DFT results

| Formula | Case | Theory | Remark | log10 of the net turnover frequency in s⁻¹ at 150 °C, neglecting competing reactions | log10 of the net turnover frequency in s⁻¹ at 250 °C, neglecting competing reactions | log10 of the net turnover frequency in s⁻¹ at 350 °C, neglecting competing reactions |
|---|---|---|---|---|---|---|
| OH-terminated amorphous HfO2 (6.7 OH nm⁻²) | reaction [C7H5O2]* + Hf(NMe2)4 → NMe2* + [C7H5O2]Hf(NMe2)3* (Hf(NMe2)4 = tetrakis(dimethylamido)hafnium) at a full inhibitor layer of benzoic acid (bound by PhCOOH + OH* → C7H5O2* + H2O; 5.0 per nm²), less one molecule per cell,, supercell area 1.19 nm², p_gas = 10 Pa | transition-state theory on r2SCAN+rVV10 | not checked against measurements; from a constrained structure, not a true saddle; one patch of a glass that a learned potential made; the final products' energy is unknown; with estimated vibrations | -43.2 | -36.4 | -31.8 |